Computed values

1. PtRu$_{4}$Sc$_{5}$ (P4/mmm): PBEsol lowest optical phonon frequency at Γ (imaginary shown as negative) 47.99 1/cm
2. AlIn$_{2}$Te$_{4}$ (I-42m): HISS+SOC calculated VBM–CBM gap 0.0 eV
3. Cu$_{4}$Ag$_{2}$Pt (11-20) surface (R3m), 6.8 Å thick layer: EAM (force field) E$_{surf}$ 1.6 J m⁻²
4. ordered BiSbS$_{1.5}$Te$_{1.5}$, neutral vacancy on the S sublattice (VS) (next to 1 Bi and 2 Sb) in a sheet, 20 atoms per supercell: HSE06 electron affinity χ 4.4 eV
5. ScYAs$_{2}$O$_{8}$ (I-4m2), neutral Y on the Sc site (YSc), 48 atoms per supercell: r²SCAN50 calculated maximum gap around the Fermi energy 9.858 eV, calculated HOMO-LUMO energy gap ΔE$_{HL}$ 9.858 eV
6. Ir$_{5}$W$_{4}$Mg (P4/mmm), Mn dopant on a W site (MnW) (site 1 of 2), sublattice concentration 1/16: r2SCAN (remark: doubtful) cell spin magnetic moment 1.574 Bohr magnetons
7. LaBa$_{4}$O$_{5}$ (100) surface (I4), 8.5 Å thick layer: WC calculated VBM–CBM gap 0.0 eV
8. NbPtAu (Cmcm), (001) surface, 11.6 Å film: LDA (VWN) calculated VBM–CBM gap 0.0 eV
9. AlZn$_{3}$Pt$_{4}$La$_{2}$ (P-4m2), neutral vacancy on the Zn sublattice (VZn) (5-fold site), 30-atom cell, chemical potentials of the pure elements: PET-OMat-S (machine-learned potential) formation energy 1.0 eV
10. NiTi$_{5}$Zr$_{2}$Si$_{8}$ (Pm), neutral vacancy on the Si sublattice (VSi) (site 1 of 8), 32 atoms per supercell: HSE06 density of states within about 0.4 eV of the Fermi energy 0.408 states/eV per atom
11. Cu$_{2}$CoRu (P4/mmm): PBEsol (remark: without LO-TO splitting) top zone-centre optical mode 268 1/cm
12. VMn$_{2}$S$_{4}$ (001) surface (C2/m), 10.4 Å thick layer: PBEsol+DMFT largest long-lived d-shell local moment in the paramagnetic state 3.253 Bohr magnetons, largest instantaneous d-shell magnetic moment 3.483 Bohr magnetons
13. TiTa2Si2 (P4/mbm), Sb substituting for Si, 1 in 12: HSE12 density of states within about 0.4 eV of the Fermi energy 0.283 states/eV per atom
14. Cd$_{2}$Ag$_{3}$CuGe$_{2}$S$_{4}$Se$_{4}$ (C2): PBEsol formation enthalpy -0.3 eV per atom
15. BiGaSe$_{2}$Te (P3m1): rev-vdW-DF2 density of states within about 0.4 eV of the Fermi energy 0.155 states/eV per atom
16. InCaAs (110) surface (P4/nmm), 11.7 Å thick layer: PBEsol density of states within about 0.2 eV of the Fermi energy 0.287 states/eV per atom
17. ordered SrNi$_{2}$Mg$_{1.5}$Zn$_{1.5}$ (Cmmm): r2SCAN formation enthalpy -0.1 eV per atom
18. GaLa$_{5}$Se$_{4}$ (100) surface (I4/m), 4.8 Å thick layer: r2SCAN avg. NN distance r$_{NN}$ 2.957 angstrom, vertical distance between the film's topmost and bottommost nuclei 4.342 angstrom, min. internuclear distance 2.885 angstrom
19. SnIr (P-3m1), Ti dopant on a Sn site (TiSn), sublattice concentration 1/18: r2SCAN density of states within about 0.4 eV of the Fermi energy 0.410 states/eV per atom
20. WPd4Au (Pmmm), (110) surface, 6.8 Å film: r2SCAN density of states within about 0.2 eV of the Fermi energy 0.573 states/eV per atom
21. Al$_{3}$Sc$_{4}$N$_{7}$ (Cm), neutral vacancy on the Al sublattice (VAl) (site 3 of 3), 42-atom cell, chemical potentials of the pure elements: optB88-vdW (remark: doubtful: it includes the strain energy of another functional's geometry) formation energy 7.3 eV
22. ZnCdHg6S4Te2Se2 (Cm): r2SCAN ΔE$_{mix}$ vs. Imm2 CdHg$_{3}$S$_{2}$TeSe and Imm2 ZnHg$_{3}$S$_{2}$TeSe 0.392 meV atom⁻¹
23. Pt$_{2}$Rh$_{5}$CoV$_{4}$ (C2/m): r2SCAN formation enthalpy -0.4 eV per atom
24. ZnCuHf$_{4}$ (110) surface (P4/mmm), 4.5 Å thick layer: r2SCAN avg. NN distance r$_{NN}$ 2.696 angstrom, vertical distance between the film's topmost and bottommost nuclei 2.889 angstrom, min. internuclear distance 2.575 angstrom
25. BiAuBaSe$_{3}$ (P2$_{1}$/m): WC calculated lowest direct band-gap energy E$_{dir}$ 0.638 eV
26. ordered IrBiTe$_{0.5}$S$_{0.5}$ (P2$_{1}$): PBEsol average volume per atom 21 Å^3/atom
27. Pb$_{2}$Cs$_{2}$STe$_{2}$ (010) surface (C2/m), 10.5 Å thick layer: GAM electron affinity χ 2.2 eV
28. ordered AgGa$_{2}$AsSe$_{0.5}$S$_{1.5}$ (C2): WC (remark: doubtful: it includes the strain energy of another functional's geometry) formation enthalpy -0.4 eV per atom
29. W2SSe3 (Pmm2), Sb substituting for Se (site 1 of 3), 1 in 12: HSE06+D3(BJ) (remark: doubtful) cell spin magnetic moment 0.500 Bohr magnetons, maximum atom-resolved spin moment 0.075 Bohr magnetons
30. V2IrTe6 (C2/m), (110) surface, 7.7 Å film: HSE06 vacuum work function 5.3 eV
31. OsTiSr$_{2}$O$_{6}$ (Fm-3m), F dopant on an O site (FO), sublattice concentration 1/18: SevenNet-l3i5 (machine-learned potential) substitution energy E$_{sub}$ -0.5 eV
32. SnAg$_{2}$Se$_{3}$ (Fdd2): r2SCAN (remark: doubtful: it includes the strain energy of another functional's geometry) formation enthalpy -0.3 eV per atom